Compound & Symmetry & Case & Theory & Remark & Result \\
\hline
gas-phase ion-pair formation e⁻ + ZnMe(dmae) → ZnMe⁻ + dmae⁺ (rearranged) + e⁻ & - & dmae: 2-dimethylaminoethoxo & B2GP-PLYP-D3(BJ)//ωB97X-D3(BJ) & not checked against measurements & thermochemical threshold E$_{th}$(0 K) 8.29 eV \\
zinc-blende InP & F-43m & Au on In's site, net spin 1 μB at charge -1 and 0 μB at charge -2 & r2SCAN + one-dimensional multiphonon theory with HSE06 coupling & from an extrapolated curve; other routes probably dominate; such values missed their lab check badly, and real capture can be far faster & σ$_{p}$ (direct multiphonon, 300 K, q = -2) 3.5e-21 cm² \\
T-phase (P42/nmc) HfO$_{2}$ (100) film with 8 layers of metal ions and vacuum on both sides & - & hkl in the 3.6 × 3.6 × 5.2 Å cell setting, 1 HCl/37 Å² adsorbed on each face & r2SCAN+rVV10 & not checked against measurements; rough, as the bare film leaves this phase & reaction energy per HCl taken up by the bare film (negative if exothermic) -2.053 eV \\
Al3Sc & Pm-3m & Ti migration by the vacancy mechanism, on Al's site, paired with a vacancy of Al & r²SCAN & - & Bader charge of Ti in the lowest-energy configuration 0.70 e; magnetic moment of Ti in the lowest-energy state 1.26 μ_B; ΔV$_{rel}$ (ground state) 5.1 Å³; d$_{min}$(Ti-Al) in the lowest-energy configuration 2.84 angstrom; d$_{min}$(Ti-Sc) in the lowest-energy configuration 2.90 angstrom \\